DFT-r2SCAN run on Mg2BaLi10 (021) surface (Fmmm, orthorhombic) finished: surface energy σ = 0.5 J m-2
DFT-r2SCAN run on Sr2CuFeO3S (P4/nmm), (001) surface finished: surface energy σ = 0.8 J m-2
r²SCAN+rVV10 run on SnBr2 (100) surface (Pnma, orthorhombic) finished: surface energy σ = 0.2 J m-2
DFT-r2SCAN run on GaBaK (010) surface (Cmcm, orthorhombic) finished: surface energy σ = 0.1 J m-2
r²SCAN+rVV10 run on ZnBeO2 (Pna21), (210) surface finished: surface energy σ = 1.5 J m-2
DFT-r2SCAN run on CsAsF4 (P21), (11-2) surface finished: surface energy σ = 0.1 J m-2
r²SCAN+rVV10 run on In4BaSe7 (100) surface (Pc, monoclinic) finished: surface energy σ = 0.5 J m-2
r²SCAN+rVV10 run on Cd5Na7 (010) surface (C2/m, monoclinic) finished: surface energy σ = 0.5 J m-2
r²SCAN+rVV10 run on K2Sb4S7 (C2/c), (110) surface finished: surface energy σ = 0.3 J m-2
DFT-r2SCAN run on Mo2B3 (131) surface (Cmcm, orthorhombic) finished: surface energy σ = 1.7 J m-2
DFT-r2SCAN run on Pd5BaP3 (130) surface (Cmcm, orthorhombic) finished: surface energy σ = 0.9 J m-2
DFT-r2SCAN run on Sn2Cd15Sr2 (12-32) surface (R-3m, rhombohedral) finished: surface energy σ = 0.6 J m-2
DFT-r2SCAN run on Ni4CuSe8 (100) surface (F-43m, cubic) finished: surface energy σ = 0.3 J m-2
DFT-r2SCAN run on AlNbTiC (10-10) surface (P-3m1, trigonal) finished: surface energy σ = 2.1 J m-2
r²SCAN+rVV10 run on ZnHg4Se5 (11-26) surface (R3m, rhombohedral) finished: surface energy σ = 0.4 J m-2
r²SCAN+U run on CrAlO3 (22-1) surface (C2/c, monoclinic) (remark: may be polar) finished: surface energy σ = 1.6 J m-2
DFT-r2SCAN run on CdHg2MgTe4 (102) surface (I-42m, tetragonal) finished: surface energy σ = 0.2 J m-2
r²SCAN+rVV10 run on SnNi2Mg2 (01-12) surface (P-3m1, trigonal), no spin finished: surface energy σ = 1.2 J m-2
DFT-r2SCAN run on Al3Ba3N5 (10-1) surface (P-1, triclinic) finished: surface energy σ = 0.5 J m-2
DFT-r2SCAN run on GaInAsP (10-11) surface (R3m, rhombohedral) finished: surface energy σ = 0.9 J m-2
DFT-r2SCAN run on Ca3Al2P4 (C2/c), (100) surface finished: surface energy σ = 0.8 J m-2
DFT-r2SCAN run on Co2Fe8Si (110) surface (C2/m, monoclinic) finished: surface energy σ = 2.6 J m-2
DFT-r2SCAN run on Ni2Si (30-32) surface (P-62m, hexagonal), no spin finished: surface energy σ = 2.1 J m-2
DFT-r2SCAN run on In2RhEu (010) surface (Cmcm, orthorhombic) finished: surface energy σ = 0.8 J m-2